With HSE, we obtain for KZnAs (P63/mmc) (on the lattice of KZnSb) a computed band-gap energy of 0.32 eV.